Simulation summary

compound & space group & method & density of states within about 0.4 eV of the Fermi level [states/eV per atom] \\
\hline
Pb$_3$HfNb$_2$O$_9$ & Cmmm, No. 65 & PBE & 0.309 \\